Relaxed structures from a DFT study of these cases:
- an O vacancy with added N near the interface of Al2O3 on Si(001)
- an O vacancy near the interface of Al2O3 on Si(001)

They can include metastable forms and reference structures, such as a clean host or a free molecule. Learned potentials proposed many of the starting structures, and made any amorphous part.

A periodic cell (Al54H4NO92Si104, charge +1), relaxed in r2SCAN:
255
Lattice="10.8885 0 0 0 10.8885 0 0.0498 0.3116 31.9149" pbc="T T T"
O 1.447 4.245 0.035
O 4.025 7.092 0.102
Si 8.363 2.577 0.537
Si 0.232 5.294 0.516
Si 5.098 5.919 0.52
Si 6 10.425 0.481
Si 7.731 8.757 0.621
Si 10.688 0.436 0.665
Si 2.558 3.185 0.678
Si 3.035 8.255 0.704
Si 6.86 1.334 1.827
Si 1.376 6.96 1.793
Si 6.798 6.971 1.823
Si 1.425 1.546 1.939
Si 9.559 4.161 1.861
Si 9.485 9.691 1.866
Si 4.097 4.338 1.969
Si 4.309 9.675 1.988
Si 5.507 2.834 3.134
Si 8.197 5.586 3.144
Si 2.834 0.152 3.214
Si 0.025 8.31 3.156
Si 8.198 0.13 3.331
Si 10.89 2.85 3.304
Si 2.698 5.657 3.296
Si 5.537 8.262 3.358
Si 6.849 4.212 4.523
Si 9.549 6.953 4.54
Si 1.41 9.67 4.529
Si 4.146 1.533 4.578
Si 1.374 4.242 4.623
Si 9.559 1.494 4.661
Si 4.099 6.954 4.654
Si 6.874 9.637 4.688
Si 0.063 0.118 5.946
Si 2.761 2.87 5.949
Si 5.484 5.553 5.931
Si 5.479 0.152 5.97
Si 8.187 2.885 5.959
Si 0.01 5.607 5.954
Si 2.74 8.334 5.962
Si 8.238 8.276 5.997
Si 1.404 1.492 7.308
Si 6.841 1.513 7.324
Si 4.125 4.219 7.302
Si 9.55 4.239 7.319
Si 6.838 6.915 7.313
Si 1.389 6.96 7.313
Si 4.104 9.678 7.324
Si 9.599 9.661 7.319
Si 2.744 0.134 8.696
Si 8.223 0.139 8.668
Si 0.026 2.853 8.671
Si 5.471 2.872 8.678
Si 2.767 5.585 8.661
Si 8.196 5.581 8.701
Si 0.047 8.315 8.695
Si 5.476 8.296 8.672
Si 4.116 1.501 10.012
Si 1.398 4.224 10.006
Si 6.838 4.213 10.045
Si 4.123 6.929 10.042
Si 9.559 6.971 10.028
Si 6.858 9.661 10.014
Si 9.556 1.498 10.059
Si 1.385 9.664 10.07
Si 5.51 0.165 11.358
Si 2.742 2.84 11.376
Si 8.168 2.846 11.434
Si 0.035 5.6 11.36
Si 5.516 5.59 11.432
Si 2.753 8.281 11.411
Si 8.203 8.313 11.427
Si 10.897 0.125 11.454
Si 4.151 4.159 12.693
Si 9.535 4.279 12.693
Si 4.171 9.671 12.657
Si 1.387 1.504 12.766
Si 6.814 1.476 12.821
Si 1.37 6.921 12.764
Si 6.891 6.946 12.816
Si 9.503 9.68 12.837
Si 2.801 5.503 14.028
Si 2.828 10.981 14.045
Si 10.829 2.91 14.051
Si 5.527 8.407 14.099
Si 5.442 2.85 14.201
Si 8.256 5.559 14.22
Si 10.865 8.266 14.167
Si 8.125 11.024 14.291
Si 4.16 6.943 15.242
Si 1.427 4.15 15.358
Si 1.418 9.669 15.356
Si 4.072 1.438 15.533
Si 9.47 1.653 15.507
Si 6.848 4.182 15.538
Si 9.575 6.934 15.659
Si 6.721 9.693 15.706
Si 0.407 0.573 16.441
Si 2.133 2.239 16.598
Si 2.67 8.12 16.617
Si 5.69 5.888 16.665
Si 0.499 5.78 16.769
Si 7.956 8.116 17.045
Si 7.913 2.677 17.126
O 1.556 6.999 17.096
Si 5.541 0.469 17.179
O 6.843 6.913 17.269
N 6.94 1.345 17.53
H 4.902 5.34 17.782
O 3.594 8.669 17.791
H 0.068 0.255 17.851
O 2.207 2.337 18.244
O 0.431 5.031 18.208
O 8.543 8.759 18.387
O 8.35 3.391 18.488
O 4.967 0.339 18.722
Al 1.633 0.848 19.331
Al 1.056 3.628 19.275
O 1.509 10.027 19.263
Al 7.074 0.919 19.396
Al 3.749 8.267 19.468
O 2.497 4.669 19.599
O 5.453 7.623 19.591
O 8.819 0.614 19.664
O 0.353 2.049 19.686
O 5.402 4.719 19.82
Al 1.17 6.048 19.79
O 7.925 5.631 19.87
Al 8.656 9.652 19.941
O 2.256 7.475 19.993
Al 6.259 6.159 20.062
O 10.699 7.21 20.095
Al 7.669 3.785 20.165
O 6.887 10.167 20.227
O 6.605 2.31 20.328
Al 4.421 0.199 20.443
Al 0.869 8.788 20.36
O 2.873 1.04 20.572
Al 3.904 4.432 20.588
O 0.275 4.682 20.584
Al 9.858 1.612 20.668
Al 9.127 6.646 20.719
O 4.284 9.384 20.732
O 10.189 9.627 20.811
Al 6.039 8.731 20.963
O 8.085 8.134 21.084
O 9.097 3.146 21.19
O 4.144 3.039 21.635
O 6.115 6.631 21.797
O 5.252 0.732 21.927
O 3.411 5.509 22.01
O 10.65 0.934 22.064
Al 2.816 1.93 22.096
Al 5.865 2.506 22.066
O 6.944 4.069 22.059
O 1.397 9.216 22.114
Al 10.448 4.437 22.166
O 9.095 5.702 22.244
O 1.526 3.139 22.386
Al 10.659 10.036 22.528
O 6.243 9.155 22.732
Al 4.661 6.475 22.764
O 7.379 1.682 22.925
Al 8.207 8.463 22.897
Al 6.681 10.947 22.934
Al 8.335 3.129 22.998
Al 2.181 4.662 22.994
O 0.727 5.622 23.06
Al 7.231 5.586 23.111
O 10.002 8.314 23.181
O 3.998 7.974 23.275
O 8.368 10.234 23.261
O 2.189 0.915 23.368
Al 2.443 8.779 23.419
Al 0.433 1.805 23.548
O 10.08 3.173 23.475
O 5.296 2.734 23.97
O 5.496 5.574 23.993
Al 10.91 7.005 23.956
O 7.663 7.161 23.964
O 7.957 4.36 24.321
Al 4.993 9.186 24.288
O 10.766 10.823 24.259
O 3.001 4.132 24.437
O 5.749 10.833 24.516
O 1.474 7.853 24.581
Al 4.763 4.208 24.716
O 3.22 9.77 24.731
Al 9.15 10.491 24.85
Al 2.17 0.45 25.113
Al 5.088 1.43 25.1
O 1.048 2.06 25.329
O 10.261 6.169 25.365
Al 8.88 5.073 25.602
O 3.465 1.586 25.724
Al 7.411 7.687 25.654
O 5.723 8.296 25.653
O 8.565 9.054 25.71
Al 2.324 3.17 25.868
O 8.579 0.619 26.198
Al 2.012 8.444 26.207
O 1.451 10.224 26.444
O 4.5 4.348 26.493
O 7.727 6.106 26.452
O 5.893 2.027 26.568
O 1.856 4.921 26.559
O 9.881 4.237 26.82
O 3.481 7.443 26.76
Al 0.29 5.754 26.921
Al 3.399 5.71 27.066
Al 7.369 1.378 27.181
O 0.811 7.528 27.192
Al 5.193 8.116 27.421
Al 8.239 9.758 27.374
O 2.738 2.902 27.745
Al 4.733 2.866 27.677
O 7.258 8.297 27.691
Al 0.415 10.871 27.737
Al 9.682 2.987 27.994
O 9.949 9.73 27.972
O 7.973 2.656 28.18
Al 7.621 6.597 28.177
O 7.06 10.895 28.22
O 10.626 1.529 28.336
O 5.663 6.549 28.268
O 4.682 9.43 28.381
O 9.444 6.893 28.534
Al 10.653 8.136 28.492
O 0.522 5.233 28.691
O 4.436 1.358 28.775
Al 1.914 4.201 28.874
O 3.323 5.288 28.851
O 1.801 10.945 28.934
Al 2.708 1.546 28.95
O 5.606 3.778 28.957
Al 5.458 10.759 29.11
O 7.963 5.231 29.301
Al 5.008 5.401 29.412
Al 7.288 3.642 29.526
Al 9.816 5.414 29.616
O 9.909 3.518 29.689
O 1.653 2.697 29.903
O 0.572 8.571 29.905
Al 10.858 2.077 30.168
Al 1.406 9.942 30.368
O 5.701 10.918 30.834
O 0.389 0.428 31.024
O 5.528 5.551 31.034
O 7.525 3.16 31.153
O 10.281 6.02 31.172
H 8.205 8.69 31.154
H 3.436 2.874 31.524
O 2.622 9.633 31.507
O 9.779 1.982 31.884

A periodic cell (Al54H4NO92Si104, net moment 1 μB), relaxed in r2SCAN:
255
Lattice="10.8885 0 0 0 10.8885 0 0.0498 0.3116 31.9149" pbc="T T T"
O 1.445 4.242 0.038
O 4.028 7.092 0.103
Si 8.364 2.579 0.543
Si 0.232 5.294 0.523
Si 5.101 5.92 0.526
Si 6.001 10.426 0.489
Si 7.732 8.759 0.63
Si 10.691 0.439 0.672
Si 2.559 3.186 0.686
Si 3.038 8.255 0.71
Si 6.862 1.336 1.834
Si 1.378 6.961 1.801
Si 6.8 6.972 1.831
Si 1.427 1.547 1.948
Si 9.56 4.163 1.869
Si 9.489 9.693 1.872
Si 4.1 4.339 1.974
Si 4.309 9.676 1.995
Si 5.51 2.837 3.143
Si 2.837 0.153 3.224
Si 8.2 5.588 3.153
Si 0.029 8.312 3.164
Si 8.202 0.133 3.338
Si 10.892 2.853 3.312
Si 2.703 5.658 3.303
Si 5.539 8.265 3.366
Si 6.852 4.215 4.534
Si 1.413 9.672 4.54
Si 4.15 1.536 4.588
Si 1.378 4.245 4.633
Si 9.553 6.955 4.551
Si 9.562 1.497 4.671
Si 4.102 6.956 4.664
Si 6.877 9.639 4.697
Si 5.488 5.557 5.94
Si 0.067 0.122 5.955
Si 5.484 0.155 5.977
Si 2.765 2.873 5.957
Si 8.19 2.888 5.968
Si 0.015 5.61 5.962
Si 2.744 8.336 5.971
Si 8.242 8.28 6.005
Si 1.408 1.496 7.321
Si 6.846 1.516 7.337
Si 4.129 4.222 7.314
Si 9.555 4.242 7.33
Si 6.842 6.919 7.325
Si 1.393 6.963 7.325
Si 4.108 9.681 7.333
Si 9.604 9.664 7.33
Si 2.75 0.138 8.702
Si 8.229 0.142 8.677
Si 0.03 2.858 8.678
Si 5.476 2.876 8.685
Si 2.772 5.588 8.668
Si 8.202 5.584 8.707
Si 0.052 8.319 8.701
Si 5.48 8.302 8.678
Si 4.121 1.504 10.024
Si 1.402 4.228 10.017
Si 9.564 6.976 10.04
Si 6.863 9.665 10.027
Si 9.562 1.501 10.072
Si 6.843 4.218 10.056
Si 4.129 6.934 10.053
Si 1.39 9.668 10.081
Si 5.517 0.171 11.364
Si 2.747 2.844 11.377
Si 8.171 2.849 11.438
Si 0.04 5.606 11.364
Si 5.524 5.597 11.433
Si 2.757 8.286 11.415
Si 8.208 8.317 11.43
Si 10.904 0.13 11.461
Si 4.159 4.165 12.695
Si 9.539 4.283 12.7
Si 4.177 9.674 12.666
Si 1.396 1.509 12.777
Si 6.822 1.478 12.835
Si 1.374 6.926 12.774
Si 6.897 6.952 12.828
Si 9.507 9.683 12.848
Si 10.837 2.916 14.047
Si 2.81 5.508 14.019
Si 2.838 10.987 14.047
Si 5.533 8.408 14.097
Si 5.445 2.856 14.194
Si 8.261 5.564 14.221
Si 10.869 8.27 14.169
Si 8.133 11.026 14.294
Si 4.156 6.954 15.247
Si 1.427 4.167 15.358
Si 1.426 9.673 15.362
Si 4.081 1.446 15.542
Si 9.478 1.665 15.514
Si 6.849 4.186 15.543
Si 9.577 6.939 15.672
Si 6.722 9.692 15.717
Si 0.427 0.594 16.424
Si 2.145 2.259 16.578
Si 2.668 8.123 16.613
Si 5.69 5.892 16.654
Si 0.499 5.789 16.761
Si 7.954 8.116 17.039
Si 7.92 2.685 17.109
O 1.556 7.005 17.12
Si 5.561 0.465 17.153
O 6.841 6.911 17.287
N 6.954 1.349 17.522
H 0.111 0.292 17.847
H 4.894 5.347 17.769
O 3.589 8.675 17.795
O 2.199 2.347 18.236
O 0.432 5.036 18.209
O 8.533 8.753 18.396
O 8.352 3.39 18.486
O 5.008 0.338 18.721
Al 1.629 0.851 19.306
Al 1.066 3.626 19.256
O 1.507 10.026 19.275
Al 7.064 0.919 19.374
Al 3.741 8.271 19.465
O 2.506 4.671 19.59
O 5.444 7.623 19.603
O 8.815 0.614 19.662
O 0.358 2.052 19.693
O 5.415 4.711 19.825
Al 1.169 6.047 19.767
O 7.927 5.629 19.869
Al 8.653 9.656 19.935
Al 6.262 6.161 20.05
O 2.254 7.473 20.003
Al 7.665 3.782 20.145
O 10.697 7.207 20.094
O 6.607 2.304 20.329
O 6.891 10.175 20.252
Al 4.428 0.203 20.424
Al 0.865 8.783 20.358
O 2.878 1.044 20.549
Al 3.909 4.429 20.578
O 0.292 4.678 20.585
Al 9.854 1.615 20.657
Al 9.124 6.65 20.71
O 4.279 9.391 20.73
O 10.182 9.621 20.815
Al 6.033 8.738 20.958
O 8.08 8.13 21.086
O 9.096 3.15 21.187
O 4.143 3.04 21.633
O 6.12 6.616 21.797
O 5.24 0.734 21.928
O 3.412 5.503 22.007
O 10.637 0.933 22.064
Al 2.824 1.915 22.082
Al 5.866 2.504 22.056
O 6.943 4.064 22.063
O 1.392 9.212 22.116
Al 10.439 4.439 22.151
O 9.094 5.707 22.24
O 1.532 3.12 22.394
Al 10.658 10.035 22.524
O 6.233 9.149 22.733
Al 4.662 6.47 22.756
O 7.376 1.678 22.927
Al 8.206 8.458 22.891
Al 6.674 10.944 22.923
Al 8.333 3.126 22.99
Al 2.18 4.653 22.983
O 0.725 5.611 23.061
Al 7.229 5.584 23.102
O 9.999 8.312 23.185
O 3.996 7.967 23.274
O 8.36 10.228 23.265
O 2.192 0.901 23.358
Al 2.44 8.771 23.415
Al 0.438 1.814 23.53
O 10.079 3.177 23.468
Al 10.908 6.998 23.949
O 5.295 2.734 23.972
O 5.493 5.577 23.997
O 7.662 7.159 23.963
O 7.957 4.359 24.32
Al 4.993 9.18 24.282
O 10.767 10.816 24.259
O 2.998 4.136 24.436
O 5.742 10.83 24.512
O 1.473 7.843 24.578
Al 4.761 4.209 24.711
O 3.212 9.756 24.738
Al 9.15 10.485 24.847
Al 2.16 0.445 25.104
Al 5.085 1.428 25.095
O 1.047 2.06 25.318
O 10.261 6.167 25.364
Al 8.879 5.072 25.599
Al 7.411 7.684 25.65
O 3.459 1.579 25.718
O 5.723 8.296 25.653
O 8.567 9.05 25.714
Al 2.325 3.165 25.861
O 8.575 0.613 26.198
Al 2.015 8.446 26.198
O 1.448 10.224 26.446
O 4.501 4.346 26.491
O 7.729 6.106 26.453
O 5.889 2.021 26.568
O 1.857 4.917 26.563
O 9.88 4.234 26.818
O 3.482 7.441 26.76
Al 0.29 5.755 26.918
Al 3.401 5.708 27.064
Al 7.367 1.376 27.181
O 0.813 7.528 27.188
Al 5.195 8.116 27.421
Al 8.239 9.758 27.374
O 2.741 2.898 27.741
Al 4.734 2.866 27.677
O 7.256 8.298 27.695
Al 0.415 10.87 27.742
Al 9.682 2.986 27.995
O 9.948 9.73 27.973
O 7.972 2.656 28.178
Al 7.622 6.598 28.177
O 7.06 10.896 28.223
O 10.624 1.528 28.337
O 5.663 6.547 28.267
O 4.684 9.43 28.381
O 9.445 6.895 28.536
Al 10.655 8.137 28.488
O 0.522 5.236 28.688
O 4.437 1.358 28.778
O 3.324 5.286 28.849
Al 1.913 4.201 28.866
O 1.803 10.946 28.936
Al 2.708 1.547 28.951
O 5.608 3.779 28.957
Al 5.459 10.758 29.116
O 7.965 5.232 29.3
Al 5.008 5.402 29.414
Al 7.29 3.642 29.528
Al 9.818 5.416 29.618
O 9.909 3.52 29.688
O 1.651 2.7 29.897
O 0.577 8.575 29.898
Al 10.857 2.08 30.175
Al 1.408 9.944 30.373
O 5.703 10.917 30.838
O 0.393 0.43 31.027
O 5.529 5.554 31.034
O 7.531 3.16 31.153
O 10.287 6.02 31.172
H 8.2 8.693 31.16
H 3.43 2.873 31.528
O 2.626 9.628 31.506
O 9.782 1.985 31.883

A periodic cell (Al54H4NO92Si104, charge -1), relaxed in r2SCAN:
255
Lattice="10.8885 0 0 0 10.8885 0 0.0498 0.3116 31.9149" pbc="T T T"
O 1.437 4.237 0.037
O 4.022 7.085 0.106
Si 8.357 2.576 0.546
Si 0.225 5.292 0.527
Si 5.096 5.915 0.533
Si 5.993 10.425 0.494
Si 7.724 8.758 0.64
Si 10.685 0.438 0.68
Si 2.55 3.184 0.698
Si 3.032 8.247 0.72
Si 6.855 1.334 1.841
Si 1.37 6.957 1.811
Si 6.793 6.968 1.841
Si 9.551 4.163 1.873
Si 9.483 9.693 1.882
Si 1.419 1.545 1.959
Si 4.094 4.335 1.984
Si 4.301 9.674 2.002
Si 2.829 0.15 3.236
Si 5.503 2.833 3.158
Si 8.193 5.585 3.167
Si 0.022 8.31 3.178
Si 10.883 2.853 3.323
Si 2.697 5.655 3.316
Si 8.194 0.132 3.351
Si 5.531 8.263 3.375
Si 4.141 1.529 4.606
Si 1.371 4.243 4.649
Si 6.845 4.212 4.551
Si 9.545 6.953 4.569
Si 1.405 9.671 4.557
Si 9.555 1.498 4.684
Si 4.096 6.955 4.679
Si 6.867 9.635 4.711
Si 0.059 0.123 5.971
Si 5.472 0.146 5.998
Si 2.758 2.869 5.976
Si 8.183 2.884 5.986
Si 0.009 5.608 5.982
Si 5.481 5.557 5.958
Si 2.738 8.335 5.988
Si 8.232 8.278 6.022
Si 1.4 1.494 7.344
Si 4.124 4.22 7.333
Si 1.389 6.965 7.346
Si 9.594 9.666 7.348
Si 6.837 1.509 7.352
Si 9.546 4.24 7.352
Si 6.837 6.916 7.352
Si 4.098 9.673 7.367
Si 2.739 0.139 8.73
Si 8.211 0.135 8.696
Si 0.018 2.854 8.701
Si 5.477 2.874 8.701
Si 2.77 5.59 8.685
Si 8.198 5.582 8.733
Si 0.046 8.325 8.717
Si 5.472 8.289 8.713
Si 4.124 1.507 10.045
Si 1.393 4.234 10.032
Si 9.537 1.5 10.095
Si 6.84 4.212 10.087
Si 4.132 6.906 10.097
Si 9.559 6.986 10.061
Si 1.376 9.669 10.115
Si 6.853 9.659 10.063
Si 5.502 0.167 11.392
Si 2.751 2.862 11.377
Si 0.036 5.617 11.377
Si 2.77 8.292 11.426
Si 10.863 0.127 11.481
Si 8.161 2.848 11.476
Si 5.536 5.569 11.487
Si 8.185 8.29 11.46
Si 1.379 1.534 12.744
Si 9.53 4.308 12.729
Si 4.218 9.624 12.706
Si 4.162 4.126 12.763
Si 1.396 6.923 12.783
Si 6.805 1.474 12.881
Si 6.863 6.963 12.897
Si 9.461 9.671 12.887
Si 10.906 2.992 14.034
Si 2.869 5.555 14.041
Si 2.799 10.986 13.956
Si 10.86 8.257 14.144
Si 5.713 8.574 14.19
Si 8.129 0.173 14.334
Si 5.41 2.775 14.285
Si 8.246 5.549 14.277
Si 4.273 7.056 15.182
Si 1.39 9.715 15.298
Si 9.542 1.73 15.444
Si 1.488 4.221 15.384
Si 3.998 1.258 15.6
Si 6.827 4.127 15.624
Si 9.599 6.987 15.698
Si 0.418 0.612 16.411
Si 7.048 10.333 16.387
Si 2.741 8.233 16.456
Si 2.143 2.255 16.567
Si 5.759 5.983 16.624
Si 0.595 5.896 16.745
Si 7.929 2.492 17.049
O 1.706 7.109 17.116
Si 8.047 8.246 17.093
O 6.892 7.048 17.22
Si 4.841 10.531 17.258
N 7.234 0.925 17.393
O 3.731 9.071 17.653
H 0.089 0.282 17.833
H 4.963 5.551 17.795
O 2.2 2.345 18.244
O 0.514 5.126 18.202
O 8.177 3.223 18.473
O 8.675 8.589 18.553
O 4.89 0.299 18.784
Al 1.091 3.619 19.221
Al 7.038 0.835 19.283
Al 1.63 0.853 19.297
O 1.6 10.007 19.273
Al 3.724 8.379 19.397
O 5.386 7.649 19.491
O 2.535 4.656 19.59
O 8.781 0.575 19.744
O 0.343 2.048 19.682
Al 1.198 6.038 19.745
O 5.469 4.657 19.823
O 7.901 5.63 19.802
Al 6.232 6.181 19.905
O 2.284 7.493 19.875
Al 8.66 9.639 19.984
Al 7.532 3.747 20.091
O 10.744 7.187 20.153
O 6.849 10.105 20.201
O 6.532 2.205 20.295
Al 0.882 8.774 20.341
Al 4.398 11.073 20.499
O 2.849 1.034 20.584
Al 3.937 4.406 20.56
O 0.31 4.65 20.557
Al 9.102 6.667 20.634
Al 9.833 1.624 20.651
O 4.261 9.359 20.766
O 10.225 9.623 20.819
Al 6.019 8.678 20.966
O 9.043 3.155 21.147
O 8.097 8.137 21.12
O 4.144 3.032 21.636
O 6.069 6.687 21.68
O 5.201 0.71 21.994
Al 5.853 2.468 22.044
O 6.907 4.047 22.025
O 3.404 5.504 21.971
O 10.626 0.946 22.07
Al 2.826 1.915 22.098
Al 10.401 4.464 22.098
O 1.42 9.191 22.108
O 9.055 5.714 22.177
O 1.539 3.113 22.407
Al 10.695 10.042 22.519
Al 4.655 6.48 22.699
O 6.224 9.149 22.743
O 7.364 1.67 22.913
Al 8.321 3.121 22.939
Al 8.228 8.457 22.9
Al 6.67 10.932 22.948
Al 2.167 4.664 22.956
O 0.707 5.62 23.025
Al 7.241 5.577 23.046
O 10.013 8.323 23.204
O 3.997 7.951 23.29
O 8.355 10.226 23.278
O 2.184 0.893 23.358
O 10.069 3.201 23.419
Al 2.449 8.761 23.421
Al 0.446 1.858 23.5
O 5.503 5.569 23.915
Al 10.918 6.999 23.942
O 7.653 7.145 23.937
O 5.288 2.728 23.974
O 7.956 4.36 24.276
Al 4.996 9.172 24.285
O 10.792 10.792 24.265
O 2.997 4.16 24.414
O 5.744 10.821 24.543
O 1.482 7.829 24.579
Al 4.763 4.222 24.677
O 3.205 9.748 24.747
Al 9.17 10.464 24.846
Al 2.123 0.444 25.096
Al 5.066 1.424 25.095
O 1.032 2.085 25.294
O 10.26 6.156 25.346
Al 8.878 5.056 25.57
Al 7.409 7.666 25.629
O 5.725 8.277 25.65
O 3.436 1.579 25.707
O 8.568 9.028 25.707
Al 2.325 3.175 25.839
O 8.572 0.592 26.192
Al 2.021 8.448 26.195
O 7.729 6.091 26.434
O 4.505 4.353 26.465
O 1.856 4.919 26.545
O 1.441 10.224 26.454
O 5.88 2.016 26.564
O 9.873 4.221 26.799
O 3.483 7.44 26.761
Al 0.286 5.749 26.905
Al 3.401 5.706 27.053
Al 7.362 1.365 27.169
O 0.811 7.524 27.175
Al 5.202 8.11 27.42
Al 8.232 9.748 27.363
O 2.745 2.904 27.733
Al 4.731 2.869 27.668
O 7.255 8.286 27.692
Al 0.412 10.858 27.757
Al 9.68 2.978 27.986
O 9.939 9.72 27.965
O 7.968 2.647 28.167
Al 7.623 6.584 28.162
O 7.055 10.887 28.215
O 10.619 1.519 28.336
O 5.664 6.537 28.259
O 4.687 9.426 28.377
O 9.447 6.881 28.518
Al 10.652 8.129 28.476
O 0.519 5.225 28.672
O 4.435 1.356 28.771
O 3.324 5.283 28.838
Al 2.707 1.548 28.946
O 5.607 3.778 28.947
Al 1.913 4.198 28.865
O 1.805 10.945 28.941
Al 5.456 10.755 29.118
O 7.965 5.223 29.288
Al 5.007 5.399 29.414
Al 7.29 3.634 29.522
Al 9.818 5.408 29.613
O 9.906 3.515 29.676
O 1.644 2.698 29.886
O 0.576 8.582 29.878
Al 10.85 2.077 30.182
Al 1.406 9.943 30.38
O 5.699 10.915 30.837
O 0.391 0.429 31.03
O 5.522 5.553 31.034
O 7.532 3.155 31.145
O 10.294 6.015 31.161
H 8.19 8.694 31.167
H 3.415 2.872 31.531
O 2.622 9.613 31.505
O 9.779 1.985 31.877
